Formula & Case & Method & Remark & Ratio of free-carrier concentration in the host bands to dopant concentration \\
\hline
Se-substituted AlN (P63mc, N-site dopant fraction 2.78%, dopant concentration 1.3×10²¹ cm⁻³) & periodic charge-neutral dopants, lattice of the undoped crystal from r2SCAN, site point group m, no spin-orbit coupling & TASK on r²SCAN geometries & not checked against measurements; one dopant per cell can't show mixed charge states & 0.00 \\